DFT results

orthorhombic calcium titanium oxide (CaTiO3) (Imma)
functional: r²SCAN
effective electron mass in the a direction: 0.51 mₑ
electron effective mass along the c axis: 0.66 mₑ
electron effective mass along [010]: 9.1 mₑ

SrSnSe3 (Pnma)
functional: r²SCAN+rVV10
electron effective mass along [010]: 0.27 mₑ
electron effective mass along the c axis: 0.81 mₑ
effective electron mass in the a direction: 1.0 mₑ

monoclinic Sb3O4F (Cc)
functional: r²SCAN+rVV10
effective electron mass at 5° to the ab-plane normal: 0.88 mₑ
electron effective mass along [010]: 1.9 mₑ
electron m* at 5° relative to the a axis: 3.0 mₑ

Tl2MgUSe4 (P2/m)
functional: r²SCAN+rVV10
electron effective mass along [010]: 2.0 mₑ
electron m* at 3° relative to the a axis: 2.1 mₑ
effective electron mass at 3° to the ab-plane normal: 39 mₑ